Calculated properties

CuSn$_2$As$_3$ (Cc) by r2SCAN meta-GGA => E$_{form}$ -0.1 eV/atom